Computed values

With r2SCAN+D4, we obtain for Pt2GaRhTe2 (space group R3m, No. 160) an energy of formation of -0.39 eV per atom.